Calculated properties

Task: estimate the r2SCAN-D4//ωB97X-D3(BJ) result for the gas-phase dissociative ionization e⁻ + InMe2Et → InMe2 + C2H5⁺ + 2 e⁻ (remark: not checked against measurements).
Answer: thermodynamic energy threshold E$_{thr}$ at 0 K 10.45 eV

Task: estimate the r2SCAN+rVV10 result for B$_2$H$_6$ on amorphous InGaZnO$_4$ with 6.9 OH/nm² (coverage 0.86 × 10¹⁴ cm⁻², molecular state) (remark: one small patch, and a learned potential made the glass; the surface is metastable, as it has a lower form; at best metastable, as a reacted form is lower in r2SCAN+rVV10).
Answer: substrate deformation energy E$_{def}$,sub 0.02 eV, adsorbate preparation energy 0.01 eV, E$_{int}$ between the deformed adsorbate and surface -0.47 eV and change in nonlocal dispersion energy on adsorption -0.21 eV

Q: What does HISS + one-dimensional multiphonon theory with HSE06 coupling give for Al$_{\mathrm{C}}$ in cubic diamond (C) (M$_{tot}$ = 1 μ_B at q = 0, M$_{tot}$ = 0 μ_B at q = -1) (remark: from an extrapolated curve; other routes probably dominate; such values missed their lab check badly, and real capture can be far faster)?
A: The direct non-radiative multiphonon capture cross-section for holes at 300 K, defect initially in charge state -1 is 2.5e-15 cm².

Q: What does rev-vdW-DF2 give for AlH$_3$(N(CH$_3$)$_3$)* on Co(0001)?
A: The vibrational zero-point energy change accompanying adsorption is 0.01 eV, the q$_{Bader}$(ads) is 0.60 e, the adsorption-induced work function shift Δφ for a surface area of 0.85 nm² per adsorbate is -2.73 eV and the highest harmonic wavenumber of the adsorbate is 3042 cm⁻¹.

Task: estimate the r2SCAN+rVV10 result for tetragonal ZrO$_2$:Ti (P42/nmc, Ti at 12.5% of cations) (in-plane lattice fixed to the polar phase's (001) plane at +2% biaxial strain, most stable orientation of this phase, one Zr$_{28}$Ti$_4$O$_{64}$ special quasirandom structure) (remark: the tetragonal cell is distorted, and is tetragonal only on average).
Answer: average dynamical charge of Ti, Born (transverse) 5.24 e, average dynamical charge of Zr, Born (transverse) 5.41 e and average dynamical charge of O, Born (transverse) -2.69 e

Q: What does harmonic transition-state theory on optB88-vdW//rev-vdW-DF2 give for the reaction NH2N* → NHN* + H* on N-terminated ε-TaN(10-11) (remark: the same calculation in rev-vdW-DF2 missed its lab check on barriers)?
A: The log10 of the forward rate constant in s⁻¹ at 200 °C is 3.8, the log10 of the forward rate constant in s⁻¹ at 300 °C is 5.3, the log10 of the forward rate constant in s⁻¹ at 400 °C is 6.4 and the log10 of the backward rate constant in site⁻¹ s⁻¹ at 300 °C and unit coverages is -5.7.

Task: estimate the r2SCAN + Boltzmann transport with a constant mean free path result for ScRuSi (space group P-62m) (r2SCAN structure) (remark: not checked against measurements).
Answer: transverse ordinary magnetoresistance Δρ/ρ$_0$ (three-axis mean, B × mean free path = 100 T·nm) 1.6 %, transverse ordinary magnetoresistance Δρ/ρ$_0$ (three-axis mean, B × mean free path = 1000 T·nm) 53 %, longitudinal orbital magnetoresistance Δρ/ρ at Bℓ = 100 T nm, averaged over three axes 0.96 % and longitudinal orbital magnetoresistance Δρ/ρ at Bℓ = 1000 T nm, averaged over three axes 28 %

Q: What does RPBE//rev-vdW-DF2 give for MoO(CH$_3$)Cl$_2$(a) → MoO(CH$_3$)Cl(a) + Cl(a) on the Mo(110) facet (remark: a bond is so stretched that an adsorbate may be little more than its pieces)?
A: The forward barrier E$_a$,fwd, referenced to the adsorbed reactant is 0.17 eV.

Task: estimate the r2SCAN+rVV10 result for bis(cyclopentadienyl)dimethylhafnium adsorbed on a full inhibitor layer of (dimethylamino)trimethylsilane (bound by SiMe3(NMe2) + H* → SiC3H9* + C2H7N; 2.5 per nm²), less one molecule per cell, on amorphous HfO2 with 6.7 OH per nm² (1.19 nm² cell) (remark: not checked against measurements; one patch of a glass that a learned potential made).
Answer: molecular adsorption energy (negative if bound) -1.05 eV

Q: What does B2GP-PLYP-D3(BJ)//ωB97X-D3(BJ) give for the gas-phase ion-pair formation e⁻ + GeCl3(Me-amd) → GeCl2(Me-amd)⁺ + Cl⁻ + e⁻ (Me-amd: N,N'-dimethylacetamidinato) (remark: not checked against measurements)?
A: The thermodynamic energy threshold E$_{thr}$ at 0 K is 6.03 eV.

Task: estimate the PBE0-D3(BJ)//ωB97X-D3(BJ) result for the SiFBr$_2$ + H⁺ + 2e⁻ channel in the electron ionization of gas-phase SiHFBr$_2$ (remark: not checked against measurements).
Answer: thermodynamic energy threshold E$_{thr}$ at 0 K 17.31 eV

Task: estimate the r2SCAN+rVV10 result for atomic Br adsorbed on hydroxylated α-Al2O3(0001), with 15.3 bridging OH per nm² (coverage of 0.73 × 10¹⁴ cm⁻²) (remark: not checked against measurements).
Answer: adsorbate binding energy E$_b$ (more negative = stronger binding) -0.99 eV and E(adsorbate/surface) − E(surface) − ½E(Br$_2$) 0.18 eV

Task: estimate the r2SCAN+rVV10 result for the reaction F* + Hf(NMe2)4 → NMe2* + HfF(NMe2)3 (Hf(NMe2)4 = tetrakis(dimethylamido)hafnium) on amorphous Si3N4 with 4.3 F and 4.3 NH per nm² (1.16 nm² cell) (remark: not checked against measurements; its edge-sharing tetrahedra may be unusually reactive; one patch of a glass that a learned potential made; the slab has a lower form).
Answer: ΔE$_r$ for non-interacting reactants going to non-interacting products -0.44 eV

Task: estimate the ωB97X-D3(BJ) result for gaseous AlMe2(NH3) (name: amminedimethylaluminium).
Answer: central atom–ligand distance d(Al–C) 1.984 Å, Al–N distance 2.100 Å, C–Al–C interatomic angle 116 degrees and C–Al–N interatomic angle 98 degrees

Q: What does HSE06 ΔSCF on r2SCAN+rVV10 geometries give for a C atom (in C2H6Al; bonded to 3 H and Al; one of 2 alike) of reacted AlMe3 (split into C2H6Al (on F and O) and CH3 (on Si)) on a-SiO$_2$ (4.1 F/nm²) (coverage 0.69 × 10¹⁴ cm⁻²) (remark: its lab check passed, but had no case like this; one small patch, and a learned potential made the glass; the surface is metastable, as it has a lower form; other products may be lower)?
A: The C 1s core ionization energy (relative to the vacuum level of the surface with no adsorbate, calibrated using one experimental peak) is 289.60 eV.

Q: What does r2SCAN-D4/SMD//B3LYP-D4 with 12 explicit outer waters give for [GeF$_4$(OH)(H$_2$O)]⁻ = [GeF$_4$(OH)$_2$]²⁻ + H⁺ (aqueous) (remark: the same calculation in ωB97M-V/SMD missed its lab check; the method's mean absolute error on like measurements is 2.6 log units)?
A: The negative base-10 logarithm of the acid dissociation constant at 25 °C is 4.8.

Task: estimate the rev-vdW-DF2 result for I-precovered Rh(111) (4.0 I per nm²) with adsorbed CHC (cell cross-section 1.01 nm^2).
Answer: d$_{min}$(C–Rh), adsorbate C to surface Rh 1.94 Å, intra-adsorbate C–C bond length 1.39 Å and C–H bond distance in the adsorbate 1.09 Å

Q: What does rev-vdW-DF2 give for AlHCl$_2$(a) → AlHCl(a) + Cl(a) on the Ru(0001) facet (remark: this method missed its lab check; the saddle is mainly another motion than the bond's breaking)?
A: The forward barrier E$_a$,fwd, referenced to the adsorbed reactant is 0.08 eV and the transition-state energy referenced to the vapour-phase reactant is -2.86 eV.

Task: estimate the PBE0-D3(BJ) result for the gas-phase reaction [BeEt2]2 → 2 BeEt2 (remark: not checked against measurements).
Answer: dissociation enthalpy at 298 K 113.1 kJ/mol and ΔrS(298 K, 1 bar) 203 J/(mol K)

Task: estimate the LC-ωPBE result for a dangling bond on an N atom bonded to two Si, near the Si$_3$N$_4$–Si(001) interface (4.4 Å into the amorphous Si3N4 from interface 1, total charge 0, reaction: N• + H2 → N-H + H) (remark: one path at one site in one model; not checked against measurements).
Answer: energy of the transition state with respect to the neutral dangling bond plus free H$_2$ 0.71 eV and reaction energy for infinitely separated reactants and products -0.27 eV

Task: estimate the RPBE result for an O vacancy near the interface of amorphous HfO2 on amorphous InGaZn4O7 (2.9 Å into the amorphous InGaZn4O7 from interface 2, total charge 0, reaction: the O vacancy + H2 → 2 H on its cations) (remark: one path at one site in one model; the reactants have a lower arrangement; not checked against measurements).
Answer: initial-state energy on the reaction path, measured from the bare neutral site and isolated H$_2$ 1.22 eV

Q: What does hybrid DFT (HSE06) give for Pt on Si's site next to interstitial C in diamond cubic Si (space group Fd-3m) (charge -1, spin 1/2, about Cs symmetry, nucleus: Si with 1 C at 1.81 Å and 3 Si at 2.34 to 2.42 Å, 1.81 Å from the atom with the most spin) (remark: the isotropic part lacks core polarization)?
A: The ²⁹Si Fermi contact term is 33.9 MHz and the anisotropic ²⁹Si hyperfine constant b (A∥ = a + 2b) is -0.78 MHz.

Q: What does collision theory for hard spheres 5 Å across give for the oxidative addition reaction Rh(acac)(CO) + SiH$_2$Cl$_2$ → RhH(SiHCl$_2$)(acac)(CO) in the gas phase (acac: acetylacetonate) (remark: not checked against measurements; no saddle was found, and the real rate may be far lower; may be far slower at low pressure)?
A: The log10 of the upper-bound bimolecular rate constant in cm³/(molecule·s) at 100 °C (high-pressure limit) is -9.6, the log10 of the upper-bound bimolecular rate constant in cm³/(molecule·s) at 200 °C (high-pressure limit) is -9.5, the log10 of the upper-bound bimolecular rate constant in cm³/(molecule·s) at 300 °C (high-pressure limit) is -9.5 and the log10 of the upper-bound bimolecular rate constant in cm³/(molecule·s) at 400 °C (high-pressure limit) is -9.5.

Q: What does RPBE//r2SCAN+rVV10 give for the ligand transfer F* + Zn(C2H5)2 → C2H5* + ZnF(C2H5), which hands C2H5 to a top Zn atom (originally bonded to 4 F and 1 O) on fluorinated wurtzite ZnO(10-10), with 11.9 F per nm² (1.34 nm² cell) (remark: r2SCAN+rVV10 missed its lab check on barriers; other bonds change too; the saddle may be that of another motion; the surface is metastable, as it has a lower form; this method's largest rise lies between other states)?
A: The transition-state energy relative to the separated reactants is 0.77 eV and the barrier for the reverse step, starting from an intermediate is -0.02 eV.